Calculated properties

* a free-standing (010) film of 4 cation layers cut from polar orthorhombic (Pca21) HfO2, polar axis c, with 2 × (O replaced by 2 F) on each face per 26 Å² cell: r2SCAN+rVV10 (remark: not checked against measurements; it may have no barrier to the lower form; only metastable) surface stress along the cell's 5.04 Å edge (positive if tensile) 0.25 N/m, surface stress perpendicular to the cell's 5.04 Å edge (positive if tensile) 1.53 N/m, magnitude of the shear surface stress along the cell's 5.04 Å edge 0.00 N/m